Calculated properties

Compound & Symmetry & Case & Method & Energy relative to the unstrained cell [meV/atom] & Mean in-plane stress, positive in tension [GPa] \\
\hline
In$_{2}$GaAl$_{3}$As$_{6}$ & No. 8 & +2% biaxial strain in the (010) plane, other dimensions held & DFT-PBE & 8.663 & 2.650 \\